Calculated properties

DLPNO-CCSD(T)/CBS//B3LYP-D4 plus ωB97M-V/SMD solvation predicts that the aq. reaction forming Ga(OH)2(OOH)(H2O) plus Si(OH)4 from H2O2 plus Si(OH)3(OGa(OH)2(H2O)) (1 M undissociated species in pure water, implicit solvent only) (remark: checked against only a few measurements) has a ΔG of reaction (25 °C) of 20.1 kJ/mol.

DLPNO-CCSD(T)/CBS//B3LYP-D4 plus ωB97M-V/SMD solvation gives the aqueous reaction NH2OH + SiH(SiH3)2(OSiH3) → Si(ONH2)(SiH3)2(OSiH3) + H2 (undissociated molecules at 1 mol/L in pure water, no explicit solvent) (remark: checked against only a few measurements) a ΔG of reaction (25 °C) of -65.7 kJ/mol.

PBE0-D3(BJ)/SMD//B3LYP-D4 predicts that the reaction SiF3(SiH(SiH3)2) + H2O → SiF3(OH) + SiH2(SiH3)2 in aqueous solution (1 M undissociated species in pure water, implicit solvent only) (remark: checked against only a few measurements) has a ΔG of reaction (25 °C) of -94.4 kJ/mol.

r2SCAN-D4/SMD//B3LYP-D4 gives the conversion of H2O2 and SiF2(OH)2 to H2O and SiF2(OH)(OOH) in an aqueous medium (1 M undissociated species in pure water, implicit solvent only) (remark: checked against only a few measurements) a ΔG of reaction (25 °C) of 32.7 kJ/mol.